- SiO2(101) surface (α-cristobalite) bearing 4.9 OH/nm² as single silanols, reaction O-SnMe(NMe2)2* + O3 → O-Sn(NMe2)2(OOOMe)* (oxidant's insertion; following O-H* + SnMe(NMe2)3 → O-SnMe(NMe2)2* + HNMe2; the grafted Sn is bonded to one O of the surface), 1.63 nm² cell: transition-state theory on r2SCAN+rVV10 (remark: not checked against measurements; a spin crossing wasn't calculated; a structure isn't fully relaxed; its electronic state is in doubt; one determinant describes ozone poorly; the surface has already gained unpaired spins) log10 of the rate constant in s⁻¹ from the adsorbed state at 100 °C -0.5, log10 of the rate constant in s⁻¹ from the adsorbed state at 200 °C 2.4, log10 of the rate constant in s⁻¹ from the adsorbed state at 300 °C 4.2, log10 of the rate constant in s⁻¹ from the adsorbed state at 400 °C 5.5